First-principles data

When tetragonal AgI (space group P4/nmm) ((001)-plane biaxial strain: +3%, cell clamped out of plane) is calculated with PBE+D3(BJ), the lowest zone-center optical phonon frequency (negative if imaginary) is 15.71 cm⁻¹.

When Fe3Sn (space group Fm-3m) is calculated with DFT-PBEsol, the lowest zone-center optical phonon frequency (negative if imaginary) is 178.8 cm⁻¹.

When WTiGe2 (space group Pmm2) is calculated with PET-MAD-S 1.6 (machine-learned potential), the lowest zone-center optical phonon frequency (negative if imaginary) is 124.9 cm⁻¹.

When ordered AgCl0.5Br0.5 (space group R-3m) is calculated with DFT-PBE, the lowest zone-center optical phonon frequency (negative if imaginary) is 16.74 cm⁻¹.

We ran MACE-MPA-0 (machine-learned potential) on Fe2PdPt3Ni2 (space group Pmmm) and found that its lowest zone-center optical phonon frequency (negative if imaginary) is 85.77 cm⁻¹.

We ran PET-OMAD-S (machine-learned potential) on NiSi2 (space group Fm-3m) (under uniaxial strain of -2% in the [001] direction) and found that its lowest zone-center optical phonon frequency (negative if imaginary) is 308.5 cm⁻¹.

We ran SevenNet-0 (machine-learned potential) on SnSi3O8 (space group Fmm2) and found that its lowest zone-center optical phonon frequency (negative if imaginary) is -129.2 cm⁻¹.

When AgO (space group P42/mmc) ((001) in-plane biaxial strain of +1.5%) is calculated with DFT (LDA), the lowest zone-center optical phonon frequency (negative if imaginary) is 122.5 cm⁻¹.

We ran SevenNet-l3i5 (machine-learned potential) on Pb3HfTi2O9 (space group P4mm) (remark: doubtful: it relaxed to a cell whose proportions differ from the given one's by over 8%) and found that its lowest zone-center optical phonon frequency (negative if imaginary) is 20.51 cm⁻¹.

When Sc2CdSnO6 (space group P-6m2) is calculated with MACE-MPA-0+D3(BJ) (machine-learned potential), the lowest zone-center optical phonon frequency (negative if imaginary) is -223.4 cm⁻¹.

When CdZnSeTe (space group R3m) is calculated with DFT-PBE, the lowest zone-center optical phonon frequency (negative if imaginary) is 39.04 cm⁻¹.

When Ca2NH (space group P-3m1) (+1.5% shear strain between [11-20] and [1-100]) is calculated with PW91, the lowest zone-center optical phonon frequency (negative if imaginary) is 178.1 cm⁻¹.

When ordered Ti0.75Zr0.25Si (space group Pmmm) is calculated with PET-OMAD-S (machine-learned potential), the lowest zone-center optical phonon frequency (negative if imaginary) is -42.70 cm⁻¹.

When Cu4ScGa3O8 (space group P-3m1) is calculated with MACE-MPA-0 (machine-learned potential), the lowest zone-center optical phonon frequency (negative if imaginary) is 27.66 cm⁻¹.

When AuCuSn8 (space group C222) is calculated with SevenNet-l3i5 (machine-learned potential), the lowest zone-center optical phonon frequency (negative if imaginary) is 28.54 cm⁻¹.

When TiCr4C5 (space group R-3m) is calculated with PET-OMat-S (machine-learned potential), the lowest zone-center optical phonon frequency (negative if imaginary) is 90.92 cm⁻¹.